Calculated properties

r2SCAN meta-GGA gives an O atom (bonded to 3 In and 1 Zn; 3.36 Å from the defect) at an O vacancy holding one H (charge -1; as H on metal; the missing O was bonded to 2 In and 2 Zn; nearest metals Zn at 1.9 Å, In at 2.2 Å, In at 2.3 Å, Zn at 2.3 Å and Zn at 3.0 Å) in amorphous indium gallium zinc oxide with an atomic ratio of In:Ga:Zn = 3:1:1 (remark: such values missed their lab check; a learned potential made the glass; it may ionize in a larger cell; metals trap two of the electrons, and in HSE06 such forms are almost never as stable as charge +1) a nuclear quadrupole coupling constant C_Q of ¹⁷O of 2.01 MHz and an electric field gradient asymmetry parameter of 0.24.
transition-state theory on HSE06-D3(BJ)//r2SCAN+rVV10 predicts that the reaction O-H* + AlH3(NMe3) → O-AlH2(NMe3)* + H2 (first ligand exchange) on α-cristobalite SiO2(101) with 4.9 single silanols per nm² (1.63 nm² cell) (remark: r2SCAN+rVV10 missed its lab check on barriers) has a log10 of the barrier-crossing rate in s⁻¹ per vacant site from the gas phase at 100 °C and 1 Torr of 4.4, a log10 of the barrier-crossing rate in s⁻¹ per vacant site from the gas phase at 200 °C and 1 Torr of 3.5, a log10 of the barrier-crossing rate in s⁻¹ per vacant site from the gas phase at 300 °C and 1 Torr of 2.9, a log10 of the barrier-crossing rate in s⁻¹ per vacant site from the gas phase at 400 °C and 1 Torr of 2.5, a common logarithm of the rate coefficient in s⁻¹ for reaction from the adsorbed state at T = 100 °C of 5.9 and a common logarithm of the rate coefficient in s⁻¹ for reaction from the adsorbed state at T = 200 °C of 7.2.
r2SCAN+rVV10//rev-vdW-DF2 predicts that COOH on F/Mo(321) at an F precoverage of 10.8 atoms/nm² (surface cell area 1.11 nm²) (remark: the same calculation in rev-vdW-DF2 missed its lab check on clean surfaces; the layer rearranges into a higher form than its reference, and a lower one may exist) has a formation energy taking H₂O(g), CH₄(g) and H₂(g) as reference states of 1.68 eV and a shift in adsorption energy vs. the clean surface (positive if weaker) of 1.27 eV.
harmonic transition-state theory on rev-vdW-DF2 predicts that the dissociation of adsorbed SiHF₂ into adsorbed SiF₂ and H on Mo/Si-terminated tetragonal MoSi₂(110) (remark: this method missed its lab check on barriers; the saddle has no imaginary mode on a rigid slab; the saddle is mainly another motion than the bond's breaking) has a log10 of the forward rate constant in s⁻¹ at 200 °C of 10.8, a log10 of the forward rate constant in s⁻¹ at 300 °C of 11.2, a log10 of the forward rate constant in s⁻¹ at 400 °C of 11.5 and a log10 of the reverse rate coefficient in s⁻¹ per surface site at 300 °C, for unit coverages of the reacting species of 9.8.
LAK ΔSCF on r2SCAN geometries gives an In atom (neighbours O at 2.06, 2.11, 2.17 and 2.24 Å; H at 1.88 Å; nearest metal Ga at 3.22 Å; 1.88 Å from the defect) at an O vacancy holding two H (charge 0; as two H on metals; the missing O was bonded to 4 In; nearest metals In at 2.2 Å, In at 2.2 Å, In at 2.3 Å, In at 2.4 Å and Ga at 3.7 Å) in non-crystalline In-Ga oxide of metal composition In:Ga = 2:1 (remark: not checked against measurements; a learned potential made the glass) a core-electron binding energy shift ΔCEBE of In 3d from the In mean in the defect-free film of -0.17 eV.
HSE06-D3//r2SCAN+rVV10 predicts that SiMe3(NMe2) adsorbed on fluorinated bixbyite In2O3(111), with 10.1 F per nm² (intact molecule, surface coverage 0.56 nm^-2) (remark: not checked against measurements; one of several forms of this termination) has an adsorption energy (negative if bound) of -1.38 eV.
G0W0@ωB97X-D3(BJ)//ωB97X-D3(BJ) gives gaseous HfCp2F2 (name: bis(cyclopentadienyl)difluorohafnium) (remark: not checked against measurements) a negative of the energy of occupied level 1 relative to vacuum, counted from the highest, degenerate levels grouped of 8.8 eV, a negative of the energy of occupied level 2 relative to vacuum, counted from the highest, degenerate levels grouped of 9.3 eV, a negative of the energy of occupied level 3 relative to vacuum, counted from the highest, degenerate levels grouped of 9.3 eV, a negative of the energy of occupied level 4 relative to vacuum, counted from the highest, degenerate levels grouped of 9.9 eV, a negative of the energy of occupied level 5 relative to vacuum, counted from the highest, degenerate levels grouped of 13.0 eV and a negative of the energy of occupied level 6 relative to vacuum, counted from the highest, degenerate levels grouped of 13.2 eV.
RPBE on r2SCAN geometries gives Y(Nb) in niobium trialuminide (NbAl₃) in I4/mmm (element-rich limits at μi = μi(pure element) or where a vacancy formation energy reaches zero, other compounds neglected) (remark: not checked against measurements) a solution energy of Y under Nb-rich conditions, relative to bulk Y of 1.23 eV and a solution energy of Y under Al-rich conditions, relative to bulk Y of -0.45 eV.
DD-RSH-CAM gives Sb on Ga's site in Ga7AlAs8 in F-43m (an ordered alloy, on the 4a site with 4 As neighbours at a mean 2.46 Å) an emission linewidth at 300 K for hole capture by the +1 charge state of 0.26 eV.
rev-vdW-DF2 predicts that a 180°-twisted heterobilayer of CdCl₂ atop HfSe₂ with the stacking sequence AbC BaC (stacking order: bottom → top, anions: uppercase, in-plane lattices: strained to match) (remark: not checked against measurements) has an energy of the valence band top measured from the vacuum level above of -5.717 eV and a CBM vs. vacuum (top surface) of -5.120 eV.
r2SCAN + transition-state theory with a kT/h prefactor predicts that an O vacancy near the interface of the (001) face of monoclinic HfO₂ on amorphous SiO₂ (6.0 Å into the amorphous SiO2 from interface 1, total charge 0, reaction: Si-Si + HCl → Si-Cl + H-Si) (remark: one path at one site in one model; not checked against measurements) has a log10(k_rev/s⁻¹) with zero-point energy correction at 125 °C of -10.1 and a log10(k_rev/s⁻¹) with zero-point energy correction at 400 °C of -0.4.
HSE06 + one-dimensional multiphonon theory gives Pb(Mg) in B1 magnesia (total magnetization (μB): 1 for q = +1, 0 for q = 0) (remark: other routes probably dominate; such values missed their lab check badly, and real capture can be far faster) a σp(T = 150 K) for direct multiphonon capture of a hole at a defect of charge 0 of 2.1e-24 cm², a σp(T = 450 K) for direct multiphonon capture of a hole at a defect of charge 0 of 7e-24 cm², a nonradiative hole capture coefficient at 300 K, direct multiphonon emission, for a centre initially in charge state 0 of 2.1e-17 cm³/s and an Ea(σp) near 300 K, q = 0 before capture of 0.04 eV.